Computed values

vdW-DF2 run on CoPt4Zn (P4/mmm, no. 123) finished: average DOS within approximately ±0.2 eV of the Fermi level = 0.718 states/eV per atom, spin polarisation near the Fermi level = -39.84 %, maximum atom-resolved spin moment = 1.900 Bohr magnetons
PBEsol run on Ga5Al2P3Sb4 (R3m, no. 160), +1% biaxial strain in the (0001) plane finished: E_strain = 1.932 meV/atom, average in-plane normal stress (+ tensile, − compressive) = 1.312 GPa
r²SCAN run on MoFeB2 (Pnma, no. 62) finished: V/N = 9 A^3/atom
MACE-MPA-0 (machine-learned potential) run on Bi2SeO6 (Ccce, no. 68) finished: ΔEf = -1.2 eV/atom
PBEsol run on In2Al4AsPSb4 (Cm, no. 8), +1.12% shear strain between [001] and [010] (remark: doubtful: the k-mesh, or the interpolation on it, may be too coarse) finished: E_strain = 0.197 meV/atom, τ = 0.225 GPa
r²SCAN run on YRu12B6 (R-3m, no. 166) finished: V/N = 12 A^3/atom
r2SCAN+D3(BJ) run on TaMo2S3Se3 (Cm, no. 8), +1.5% biaxial strain in the (001) plane, other dimensions held finished: mean distance to the closest neighbouring atom = 2.465 Å, min. Ta–1NN distance = 2.439 Å, maximum distance from Ta to its first-shell neighbors = 2.583 Å
HSE06 run on K2CdGeO4 (I-4, no. 82) finished: calculated VBM–CBM gap = 4.0 eV
MACE-MPA-0 (machine-learned potential) run on OsInO4 (P21/c) finished: G_Hill = 66.24 GPa, E_VRH = 175.9 GPa, Poisson's ratio (Hill) = 0.328, polycrystalline P-wave velocity = 5.546 km s⁻¹, transverse sound velocity vt of the polycrystalline aggregate = 2.809 km s⁻¹, elastic-constant Debye temperature TD = 407.6 K
r²SCAN run on TaAu3 (I4/mmm, no. 139) finished: C13 = 187.6 GPa, C33 = 230.6 GPa, C44 = 97.60 GPa, Poisson's ratio (Hill) = 0.380, polycrystalline P-wave velocity = 3.801 km s⁻¹, transverse sound velocity vt of the polycrystalline aggregate = 1.673 km s⁻¹
r²SCAN run on MgZrIn (P4/nmm) finished: calculated VBM–CBM gap = 0.0 eV
r²SCAN run on Rb2NaZnF6 (I4/mmm, no. 139), on the lattice of K2NaZnF6 finished: average DOS within approximately ±0.2 eV of the Fermi level = 0.842 states/eV per atom, G_Hill = 28.71 GPa, E_VRH = 74.96 GPa, Poisson's ratio (Hill) = 0.306, polycrystalline P-wave velocity = 4.822 km s⁻¹, transverse sound velocity vt of the polycrystalline aggregate = 2.551 km s⁻¹
EAM (force field) run on Fe5Pt3 (P4/mmm) finished: V/N = 12 A^3/atom
r²SCAN run on Ag12Al5Zn (P-62m) finished: V/N = 16 A^3/atom
PBEsol run on Pt5PbP (P4/mmm, no. 123), +2.4% biaxial strain in the (110) plane, other dimensions held finished: average DOS within approximately ±0.2 eV of the Fermi level = 0.372 states/eV per atom, E_strain = 25.02 meV/atom, average in-plane normal stress (+ tensile, − compressive) = 9.614 GPa
r2SCAN+SOC run on UAs (P63/mmc), started as NiAs type finished: magnetization M = 1.2 μB/atom